Simulation summary

A neutral Pt antisite on the Ca site (PtCa) in SrCa2Pt8Pd (#12) (36-atom supercell, elemental reference states) was studied in r²SCAN, where its defect formation energy equals 3.48 eV.
Within r2SCAN+D3(BJ)-ATM, a neutral interstitial H atom (H_i) in V2O5 (#9) (28 atoms/cell) is found to have a total spin magnetic moment of the cell of 0.998 μB and a largest atomic spin magnetic moment of 0.379 μB.
Within r²SCAN, Si3Ge2C (#36) is found to have a volume of 16.8 A^3/atom.
A neutral Ni vacancy defect (VNi) (site 2 of 2) in Ni4Zn3Ga (#51) (32 atoms/cell) was studied in r²SCAN, where its density of states N(E) averaged over approximately E_F ± 0.4 eV equals 0.433 states/eV per atom.